{"formula": "gallium mononitride (GaN)", "case": "(H_i–Sc_Ga) defect complex, charge +1", "xc": "r2SCAN meta-GGA", "remark": "such values missed their lab check", "initial-state N 1s binding-energy shift from the perfect crystal (one atom 0.6 Å from the defect's centre) [eV]": 1.23, "initial-state N 1s binding-energy shift from the perfect crystal (mean over 2 atoms 3.0 Å from the defect's centre, the lower in value of 2 sorts there) [eV]": 0.03, "initial-state N 1s binding-energy shift from the perfect crystal (one atom 3.0 Å from the defect's centre, the higher in value of 2 sorts there) [eV]": 0.08, "initial-state N 1s binding-energy shift from the perfect crystal (one atom 3.1 Å from the defect's centre) [eV]": 0.61, "initial-state N 1s binding-energy shift from the perfect crystal (mean over 3 atoms 3.2 Å from the defect's centre) [eV]": 0.51, "initial-state N 1s binding-energy shift from the perfect crystal (mean over 2 atoms 3.3 Å from the defect's centre) [eV]": 0.44}
{"formula": "aluminium nitride (AlN)", "case": "(N_i–Zr_Al) defect complex, charge 0", "xc": "r2SCAN meta-GGA", "remark": "such values missed their lab check", "initial-state N 1s binding-energy shift from the perfect crystal (one atom 3.1 Å from the defect's centre, the higher in value of 2 sorts there) [eV]": -0.31, "initial-state N 1s binding-energy shift from the perfect crystal (one atom 3.5 Å from the defect's centre) [eV]": -0.38, "initial-state N 1s binding-energy shift from the perfect crystal (one atom 3.8 Å from the defect's centre, the lower in value of 2 sorts there) [eV]": -0.31, "initial-state N 1s binding-energy shift from the perfect crystal (one atom 3.8 Å from the defect's centre, the higher in value of 2 sorts there) [eV]": 0.64, "initial-state N 1s binding-energy shift from the perfect crystal (one atom 3.9 Å from the defect's centre) [eV]": 0.06}
{"formula": "beta-trisilicon tetranitride", "sg": "P63/m, #176", "case": "(Vac_N–Hf_Si) defect complex, charge -1, on the N site with 3 Si at 1.73 Å", "xc": "r2SCAN meta-GGA", "remark": "such values missed their lab check", "initial-state N 1s binding-energy shift from the perfect crystal (one atom 3.4 Å from the defect's centre) [eV]": -0.63}